Calculated properties

With GGA-PBEsol, we obtain for AlCuCr(101) surface in P4/nmm (8.3 Å film) a density of states within about 0.2 eV of the Fermi level of 0.607 states/eV per atom. With HSE, we obtain for 6R-calcium disilicide(11-20) surface in R-3m (7.7 Å film) a density of states within about 0.2 eV of the Fermi level of 0.168 states/eV per atom. Calculations on the (001) surface of Hf8Al in I4/mmm (8.5 Å film) with GGA-PBEsol yield a density of states within about 0.2 eV of the Fermi level of 1.263 states/eV per atom. With r2SCAN+rVV10, we obtain for PtHfSi2(010) surface in Pmn21 (11.4 Å film) (remark: doubtful) a density of states within about 0.2 eV of the Fermi level of 0.293 states/eV per atom.